Cu2ZnGeTe3Se (Cm) by HSE06+D3 -> total magnetic moment per atom 0.00 μB per atom
GaTi$_{6}$Sb (No. 200) by DFT (r2SCAN) -> total magnetic moment per atom 0.00 μB per atom
SnTl$_{6}$Br$_{8}$ (No. 148) by r2SCAN+rVV10 -> total magnetic moment per atom 0.00 μB per atom
NiV11O18 (P1) by DFT (r2SCAN) (remark: the magnetic order is undecided) -> total magnetic moment per atom 0.63 μB per atom
Sr8Hg8SeS15 (P1) by DFT (r2SCAN) -> total magnetic moment per atom 0.00 μB per atom
Ga$_{2}$CuAgSe$_{4}$ (No. 82) by DFT (r2SCAN) -> total magnetic moment per atom 0.00 μB per atom
Bi$_{3}$B$_{5}$O$_{12}$ (No. 62) by r2SCAN+rVV10 -> total magnetic moment per atom 0.00 μB per atom
trigonal Bi$_{2}$Ge$_{2}$Te$_{5}$ by rev-vdW-DF2 -> total magnetic moment per atom 0.00 μB per atom
BaTiV2O8 (P-3m1) by DFT (r2SCAN) -> total magnetic moment per atom 0.00 μB per atom
ZnGe$_{3}$Nb$_{2}$O$_{9}$ (No. 8) by DFT (r2SCAN) -> total magnetic moment per atom 0.00 μB per atom
LiGeBO4 (I-4) by DFT (r2SCAN) -> total magnetic moment per atom 0.00 μB per atom
Ru$_{2}$Sc$_{3}$Li (No. 123) by DFT (r2SCAN) -> total magnetic moment per atom 0.00 μB per atom